First-principles data

Q: What does a fit to the RPA's screening (on r2SCAN's bands) give for Al₂ZnGeN₄ (space group Pmn2₁)?
A: The inverse range of the screening is 1.40 Å⁻¹.

Q: What does a fit to the RPA's screening (on r2SCAN's bands) give for ordered Mg₀.₅Hg₀.₅SiAs₂ (space group I-4)?
A: The inverse range of the screening is 1.19 Å⁻¹.

Q: What does a fit to the RPA's screening (on r2SCAN's bands) give for TlSrHfTaO6 (space group P4/nmm)?
A: The inverse range of the screening is 1.40 Å⁻¹.

Q: What does a fit to the RPA's screening (on r2SCAN's bands) give for AlP₃N₆ (space group Ia-3)?
A: The inverse range of the screening is 1.52 Å⁻¹.

Q: What does a fit to the RPA's screening (on r2SCAN's bands) give for Al₂Sc₅LuLa₈O₂₄ (space group P-1)?
A: The inverse range of the screening is 1.43 Å⁻¹.

Q: What does a fit to the RPA's screening (on r2SCAN's bands) give for Cs2AlTiO3N (space group R3)?
A: The inverse range of the screening is 1.32 Å⁻¹.

Q: What does a fit to the RPA's screening (on r2SCAN's bands) give for Cs6Ni3As2P4 (space group Cmcm)?
A: The inverse range of the screening is 1.15 Å⁻¹.

Q: What does a fit to the RPA's screening (on r2SCAN's bands) give for Sn₂ZrO₆ (space group Pca2₁)?
A: The inverse range of the screening is 1.43 Å⁻¹.

Task: estimate the a fit to the RPA's screening (on r2SCAN's bands) result for KCsSb (space group Pnma).
Answer: inverse range of the screening 1.06 Å⁻¹

Task: estimate the a fit to the RPA's screening (on r2SCAN's bands) result for CaO₂ (space group Pa-3).
Answer: inverse range of the screening 1.43 Å⁻¹

Q: What does a fit to the RPA's screening (on r2SCAN's bands) give for CsSbAs (space group C2/m)?
A: The inverse range of the screening is 1.11 Å⁻¹.

Task: estimate the a fit to the RPA's screening (on r2SCAN's bands) result for Be₅HgI₁₂ (space group C2).
Answer: inverse range of the screening 1.11 Å⁻¹

Q: What does a fit to the RPA's screening (on r2SCAN's bands) give for KCsAs (space group R-3m)?
A: The inverse range of the screening is 1.08 Å⁻¹.

Q: What does a fit to the RPA's screening (on r2SCAN's bands) give for Al₂MgGeN₄ (space group I-42m)?
A: The inverse range of the screening is 1.39 Å⁻¹.

Task: estimate the a fit to the RPA's screening (on r2SCAN's bands) result for Y₄Ba₃O₉ (space group R-3c).
Answer: inverse range of the screening 1.35 Å⁻¹

Q: What does a fit to the RPA's screening (on r2SCAN's bands) give for zinc-blende BeS?
A: The inverse range of the screening is 1.33 Å⁻¹.